Simulation summary

Y5Rh2Sn in Fmmm by HSE06 → electronic density of states near the Fermi level (within about 0.4 eV) 0.746 states/eV per atom